Computed values

| crystal | space group | functional | remark | mixing energy relative to CuGaO2 and CuInO2 in the R-3m structure [meV atom⁻¹] |
|---|---|---|---|---|
| copper indium gallium oxide Cu3InGa2O6 | C2/m | B3LYP | doubtful: it includes the strain energy of another functional's geometry | 18.18 |